DFT results

rhombohedral PdHf4C3 (space group R-3m)
functional: Boltzmann equation in r2SCAN+rVV10
fraction of the phonon thermal conductivity carried by interband tunneling at 300 K (r2SCAN BTE): 2.34 %
r2SCAN BTE mode-averaged phonon linewidth normalized by frequency at 300 K: 2.03 %

orthorhombic Ho3As2S (space group Immm)
functional: r2SCAN
B_0: 91 GPa